Calculated properties

DFT (LDA) gives Ge1 O8 Sn7 (space group No. 8) an atomic volume of 16.4 Å3/atom.